crystal; case; theory; remark; result
polar orthorhombic (Pca21) Hf₀.₅Zr₀.₅O₂ with Mg on 3.12% of the cation sites and compensating vacancies on 1.56% of the O sites; uniform switching through the tetragonal structure, (111) film, ε_biax = -3%, one quasirandom Zr₁₆Hf₁₅MgO₆₃ cell; DFT (r2SCAN); "the same calculation in r2SCAN+rVV10 missed its lab check; the tetragonal structure is no minimum here, so the path may pass by others; real films switch at far lower fields"; "intrinsic coercive field from the path's steepest slope (forward) 13.3 MV/cm; intrinsic coercive field from the path's steepest slope (backward) 6.8 MV/cm"
gaseous GeClBr3; name: tribromochlorogermane; binary-encounter-Bethe (BEB) theory on Hartree-Fock orbitals with an ωB97M-V threshold; not checked against measurements; "total electron-impact ionization cross section at 100 eV 15.8 Å²; total electron-impact ionization cross section at 200 eV 11.9 Å²; total electron-impact ionization cross section at 500 eV 6.70 Å²; total electron-impact ionization cross section at 1000 eV 3.99 Å²"
a-In–Ga–Zn–O with cation ratio In:Ga:Zn = 1:1:4; "Zn atom (bonded to 4 O; 2.84 Å from the defect) at interstitial H (charge -1; as a hydroxyl; nearest metals Zn at 2.2 Å, Zn at 2.7 Å, In at 2.7 Å, Zn at 2.7 Å and Zn at 2.8 Å)"; DFT (r2SCAN); "such values missed their lab check; a learned potential made the glass; it may ionize in a larger cell; metals trap two of the electrons, and in HSE06 such forms are almost never as stable as charge +1"; "quadrupole coupling C_Q of ⁶⁷Zn -33.3 MHz; field-gradient asymmetry η 0.82"
elementary step SiHCl* → SiCl* + H* on the Si-terminated (210) surface of HfSi (cell with b < c < a); -; RPBE//rev-vdW-DF2; -; activation barrier from the adsorbed reactant 0.53 eV